compound & symmetry & system & theory & remark & result \\
\hline
electron-induced heterolysis Al(O$_{2}$CH)$_{2}$ → Al(O$_{2}$CH)⁺ + O$_{2}$CH⁻ in the gas phase & - & - & ωB97M-V//ωB97X-D3(BJ) & not checked against measurements & thermochemical threshold E$_{th}$(0 K) 8.58 eV \\
Zr–O bond-breaking reaction of the ZrO$_{2}$ model cluster Zr(OH)$_{3}$-OZr(OH)$_{3}$ with HO$_{2}$⁻ (O–O bond retained) in water & - & explicit solvation by 3 further H2O, 1 mol dm⁻³ etchant, mechanism in which the metal first coordinates the new ligand & ωB97M-V/SMD//B3LYP-D4 & this method missed its lab check; includes the metal's uptake of water; the metal may hold too few waters; forms with a further bridge, which can be much lower, were left out & ΔG$_{TS4}$ relative to the sum of the isolated reactants (transfer of 2 H, T = 25 °C) -89.6 kJ/mol; Gibbs energy of the fourth intermediate relative to the separated reactants (with the bond whole and a new group other than water on the metal, 25 °C) -134.0 kJ/mol; Gibbs free energy of the fifth transition state (Zr–O bond cleavage) relative to the separated reactants at 25 °C -82.4 kJ/mol; ΔG(separated reactants → product complex) at 25 °C -85.2 kJ/mol \\
Rh & Fm$\bar{3}$m & constant hydrostatic P = 8 GPa, tension ∥ [100], other σ$_{ij}$ relaxed, σ and ε referenced to the state under P alone & r2SCAN & run without spin, though a magnetic state lies lower at the highest stress & lateral strain ε$_{lat}$ parallel to [010] at 1% axial extension -0.3 %; lateral strain ε$_{lat}$ parallel to [010] at 2.5% axial extension -0.7 %; lateral strain ε$_{lat}$ parallel to [010] at 5% axial extension -1.4 %; lateral strain ε$_{lat}$ parallel to [010] at 7.5% axial extension -2.0 %; lateral strain ε$_{lat}$ parallel to [010] at 10% axial extension -2.6 % \\
TiN(111) covered by 2/3 ML O + 1/3 ML OH, both on the N sites that continue the bulk lattice & - & surface Ti atom (bonded to 2 O and 3 N, and to O of the adsorbate; 1.1 Å below the adsorbate-free surface's top heavy atom; one of 3 alike) beside reacted OH (split into O (on Ti) and H2O (with OH from the slab, with no bond to the surface)), adsorbed at a surface density of 1.08 × 10¹⁴ per cm² & PBEsol ΔSCF on r2SCAN+rVV10 geometries & its lab check passed, but had no case like this; an idealized termination; its calibration, in a metal, may not carry over; other products may be lower & Fermi-referenced Ti 2p3/2 XPS binding energy calibrated to a single measured peak 455.30 eV \\
interface model of monoclinic HfO$_{2}$(001) on a-SiO$_{2}$ & - & O atom (bonded to 2 Hf at 1.89 to 2.03 Å with an angle of 113°; 4.5 Å from the defect's centre; 0.3 Å into the monoclinic HfO2 from the interface) at an O vacancy with added 2 H (charge 0; 0.3 Å into the amorphous SiO2 from the interface) in a stack & HSE06 ΔSCF & atoms' shifts narrowly missed their lab check; one small model of the interface; atoms move off their sites & O 1s core-level shift (CLS) referenced to the same atom in the defect-free cell 0.10 eV \\
the reaction CCH2CH2CH(O)CHC* → CCH2CHCH(O)CHC* + H* on Ru(0001) & - & - & harmonic transition-state theory on r2SCAN+rVV10//rev-vdW-DF2 & the same calculation in rev-vdW-DF2 missed its lab check on barriers & 200 °C forward rate constant, log10(k/s⁻¹) 2.7; 300 °C forward rate constant, log10(k/s⁻¹) 4.6; 400 °C forward rate constant, log10(k/s⁻¹) 6.0; 300 °C reverse rate constant per site at unit coverages, log10(k/s⁻¹) 6.8 \\
isolated slab with 6 metal-atom layers built from bulk ferroelectric Pca21 ZrO$_{2}$ in the (001) orientation & - & bulk polarization along c, 1×2 supercell (53 Å²) containing 2 Al in place of Zr in the central layers and 1 O vacancy, with 2 OH⁻ bound to the positive termination and as many H⁺ to the negative & PBEsol on r2SCAN+rVV10 geometries & not checked against measurements; the doped film is only metastable & energy to dissolve Al from α-alumina, with the displaced host cations forming monoclinic ZrO$_{2}$ 0.938 eV per Al \\
wurtzite Zn0.67Mg0.33O with Be on 16.7% of the cation sites & - & stress-free, one quasi-random Zn24Mg16Be8O48 cell & r2SCAN & not checked against measurements & lattice parameter a 3.157 Å; lattice constant c 5.021 Å \\
(010) surface of β-Ga$_{2}$O$_{3}$, hydroxylated with 5.8 terminal and 5.8 bridging OH groups per nm², following adsorption of 5.8 HCl per nm² & - & reaction HCl(g) → HCl(surface, split or whole), cell area 1.37 nm² & RPBE//r2SCAN+rVV10 & not checked against measurements; a rebuilt layer, which a real surface needn't reach & average reaction energy from zero to this coverage -0.67 eV; interval-averaged reaction energy (coverage from 4.4/nm² to the current coverage) -1.28 eV \\
substitutional Sb at the Rh site 4.3 Å below the Al/Rh-terminated RhAl(110) surface & - & - & r2SCAN+rVV10 on rescaled rev-vdW-DF2 geometries & the same calculation in rev-vdW-DF2 missed its lab check on pure metals & formation energy of substitutional Sb at the Rh site relative to SbH$_{3}$(g) − 3/2 H$_{2}$(g) and Rh(s) 4.04 eV \\
clean W(110) surface & - & tetrakis(dimethylamido)hafnium adsorbed on a full inhibitor layer of 2,2,6,6-tetramethyl-3,5-heptanedione (enol) (bound by Hthd → C11H19O2* + ½ H2; 1.3 per nm²), less one molecule per cell,, 1.48 nm² supercell, gas pressure 10 Pa & transition-state theory on rev-vdW-DF2//r2SCAN+rVV10 & not checked against measurements; with estimated vibrations & log10 of the equilibrium fractional coverage of the molecular (non-dissociated) precursor state at 250 °C, ignoring its reactions 0.0 \\
zinc-blende SiC (3C, F-43m) with 3.7% Sb substitution on the C sublattice (1.8×10²¹ dopants/cm³) & - & periodically doped with neutral impurities, r2SCAN cell parameters from before doping, excluding SOC & TASK on r2SCAN geometries & not checked against measurements; the valence band edge is ill-defined & calculated mean energy of the Sb p level in the gap (above the valence band edge) 0.37 eV; calculated bottom of the Sb p level in the gap (above the valence band edge) -0.09 eV; calculated top of the Sb p level in the gap (above the valence band edge) 0.78 eV; electron occupancy of the Sb p-derived defect level in the gap 100 %; share on Sb of the Sb p level in the gap 33 % \\
dissociation step *CHC → *CH + *C on the (111) facet of Ir & - & - & rev-vdW-DF2 & this method missed its lab check & activation energy from the adsorbed reactant 0.72 eV \\
gas-phase reaction GaMe2(NEtMe) → GaMe(NEtMe) + Me & - & - & r2SCAN-D4//PBE0-D3(BJ) & not checked against measurements & BDE at 298 K 294.7 kJ/mol \\
monoclinic HfO$_{2}$ & - & Si–vacancy complex (Si$_{\mathrm{Hf}}$–V$_{\mathrm{O}}$), charge +2, at a 3-fold site of O and a 4-fold site of O, C1 symmetry, local vibrational mode: the highest of 2 & r2SCAN & may lie within the host's longitudinal optical band & proportion of the vibrational mode's kinetic energy carried by an O neighbour 1.67 Å away from the Si of the defect (greater share of 2 such neighbours) 0.43; fraction of the mode's kinetic energy on an O atom 1.67 Å from the defect's Si (smaller fraction of 2 such atoms) 0.23; proportion of the vibrational mode's kinetic energy localised on the silicon of the defect 0.18 \\
BN & F$\bar{4}$3m & Y atom occupying a B lattice site (Y$_{\mathrm{B}}$), neutral defects at 1e20 cm⁻³ & HSE06 (partly with r2SCAN force constants) + T-matrix and Boltzmann transport & the same calculation in r2SCAN missed its lab check; from a small supercell, whose images affect the defect strongly & relative decrease in lattice thermal conductivity κ$_{L}$ at 300 K 68 %; increase in thermal resistivity at 300 K 2.4 m K/kW \\
clean C54-TiSi$_{2}$(001) & - & reaction [C4H9O3P]H* + MoCl5 → [C4H9O3P]MoCl4* + HCl at a full inhibitor layer of butylphosphonic acid (bound by BuPO3H2 → PC4H10O3* + H*; 3.8 per nm²), 1.57 nm² supercell, gas pressure 10 Pa & transition-state theory on rev-vdW-DF2//r2SCAN+rVV10 & not checked against measurements; each molecule is taken to wait as the bound ion; from a constrained structure, not a true saddle; the constraint may raise the top; the products lie above the transition state; the slab has a lower form; with estimated vibrations & log10 of the reaction probability at 400 °C -5.3 \\
an adlayer of Cp on Ni-terminated δ-Ni2Si(100) (axes b < a < c) & - & 1.57 nm² cell & r2SCAN+rVV10//rev-vdW-DF2 & not checked against measurements & average formation energy per adsorbate with respect to CH$_{4}$ and H$_{2}$ gases, 0.6 adsorbates/nm² 5.11 eV; average formation energy per adsorbate with respect to CH$_{4}$ and H$_{2}$ gases, 1.3 adsorbates/nm² 5.07 eV; average formation energy per adsorbate with respect to CH$_{4}$ and H$_{2}$ gases, 1.9 adsorbates/nm² 5.09 eV; average formation energy per adsorbate with respect to CH$_{4}$ and H$_{2}$ gases, 2.5 adsorbates/nm² 5.34 eV; average formation energy per adsorbate with respect to CH$_{4}$ and H$_{2}$ gases, 3.2 adsorbates/nm² 5.59 eV; average formation energy per adsorbate with respect to CH$_{4}$ and H$_{2}$ gases, 3.8 adsorbates/nm² 5.89 eV \\
amorphous InGaO_x (In/Ga = 3/1) & - & O atom (bonded to 3 In; 3.71 Å from the defect) at interstitial H (charge -1; as a hydroxyl; nearest metals In at 2.7 Å, In at 2.7 Å, In at 2.7 Å, In at 2.8 Å and In at 2.9 Å) & LAK on r2SCAN geometries & such values missed their lab check; a learned potential made the glass; it may ionize in a larger cell; metals trap two of the electrons, and in HSE06 such forms are almost never as stable as charge +1 & ¹⁷O quadrupole coupling constant (C_Q) 4.39 MHz \\
NH-covered Co/Si-terminated CoSi(100) & - & A = 1.17 nm² & r2SCAN+rVV10//rev-vdW-DF2 & not checked against measurements; the slab's lower magnetic state isn't used & average formation energy per adsorbate with respect to NH$_{3}$ and H$_{2}$ gases, 0.9 adsorbates/nm² -0.09 eV; average formation energy per adsorbate with respect to NH$_{3}$ and H$_{2}$ gases, 3.4 adsorbates/nm² -0.02 eV; average formation energy per adsorbate with respect to NH$_{3}$ and H$_{2}$ gases, 5.1 adsorbates/nm² 0.00 eV; average formation energy per adsorbate with respect to NH$_{3}$ and H$_{2}$ gases, 6.8 adsorbates/nm² 0.03 eV; average formation energy per adsorbate with respect to NH$_{3}$ and H$_{2}$ gases, 10.2 adsorbates/nm² 0.12 eV \\
amorphous In-Ga-Zn oxide (In:Ga:Zn = 1:4:1) & - & Ga atom (neighbours O at 1.80, 1.83, 1.98 and 2.23 Å; nearest metal Zn at 2.62 Å; 1.98 Å from the defect) at an O vacancy (charge +1; the missing O was bonded to 1 Ga and 2 Zn; nearest metals Zn at 1.6 Å, Ga at 2.0 Å, Zn at 2.2 Å, Ga at 3.2 Å and In at 3.6 Å) & r2SCAN & a learned potential made the glass; this form is never the stable one in HSE06 & site-projected s spin magnetisation (PAW sphere) 0.044 electrons; spin-up minus spin-down p occupancy of the atom's PAW sphere 0.074 electrons; d-orbital spin population in the atom's PAW sphere 0.015 electrons \\
aqueous ligand substitution [NbO(OH)4(H2O)]⁻ + HF → [NbOF(OH)3(H2O)]⁻ + H2O & - & - & PBE0-D3(BJ)/SMD//B3LYP-D4 with no outer waters & not checked against measurements, and ωB97M-V/SMD's mean absolute error on binding constants is 8.1 log units & log K value for the reaction at 25 °C 11.3 \\
beta-Si$_{3}$N$_{4}$ & - & S atom occupying a N lattice site (S$_{\mathrm{N}}$), N site with 3 Si ligands, mean bond length 1.73 Å, net spin moment 0 μB when the charge is +1 and 1 μB when it is 0 & HISS + one-dimensional multiphonon theory with HSE06 coupling & one charge is never the lowest (negative U); one vibration describes it poorly; from an extrapolated curve; near or past the s-wave limit, so it only shows fast capture; such values missed their lab check badly, and real capture can be far faster & electron trapping cross-section at 300 K, direct multiphonon mechanism, trap charge +1 before capture 4e-13 cm² \\
ordered Hf$_{0.5}$Zr$_{0.5}$O$_{2}$ & Pc & H–H complex (H$_{\mathrm{i}}$–H$_{\mathrm{i}}$), polar orthorhombic phase, Hf and Zr in alternate (001) planes, charge -1, spin 1/2, about C1 symmetry, nucleus: O with 2 Zr at 2.05 to 2.18 Å, 1 Hf at 2.10 Å and 1 H at 2.25 Å, 2.18 Å from the atom with the most spin & HSE06 & this charge is never the stable one & site-projected net spin of p character (PAW sphere) 0.017 electrons \\